When tetragonal Al₂AsN (P4/mmm) is calculated with r2SCAN, the excess enthalpy over a mechanical mixture of Fm-3m AlN and Fm-3m AlAs is 864.2 meV atom⁻¹.